Computed values

GGA-PBEsol predicts that Pb3ZnSn2S6 (space group C2/m) has a mass per unit volume of 6.568 g cm⁻³, an average nearest-neighbor distance of 2.627 Å, a lattice constant a of 17.84 Å, a unit-cell edge length b of 4.086 Å, a cell length c of 8.155 Å and a β angle of the conventional unit cell of 108.2 deg. LDA gives Hf2NbGe (space group P4/mmm) a density of states N(E) averaged over approximately EF ± 0.2 eV of 0.702 states/eV per atom and a mean Fermi speed of 3.735 10⁵ m/s. MACE-MPA-0 (machine-learned potential) gives La2Ni2AsP (space group P-6m2) a single-crystal elastic constant C44 of 41.03 GPa, a νH of 0.299, a polycrystalline longitudinal elastic wave velocity vl of 4.730 km s⁻¹, a vt (polycrystal) of 2.532 km s⁻¹ and a θD from the mean sound velocity of 310.1 K. GGA-PBEsol predicts that KTlS3 (space group Cmc2_1) (applied [001]–[010] shear of +3.38%) (remark: doubtful) has a mean clamped-ion dielectric constant of 7.758 and an isotropically averaged refractive index n(λ → ∞) of 2.785. r2SCAN+SOC predicts that NbPt2 (space group Immm) (biaxial ε∥ = -1.6%, (001) plane) has a density of states N(E) averaged over approximately EF ± 0.2 eV of 0.487 states/eV per atom, a mean Fermi speed of 6.476 10⁵ m/s, a strain energy per atom of 12.81 meV per atom and a mean biaxial stress (tension positive) of -8.270 GPa. PET-OMat-S (machine-learned potential) predicts that NbW2 (space group C2/m) (remark: without LO-TO splitting) has a top zone-centre optical mode of 254 cm-1. PET-MAD-S 1.6 (machine-learned potential) gives Au2HgGeTe4 (space group I-42m) (same cell size and shape as Au2HgSiTe4) (remark: without LO-TO splitting) a top zone-centre optical mode of 210 cm-1. AM05 gives K2PtTe2 (space group Immm) a volume of 32.7 Å^3/atom.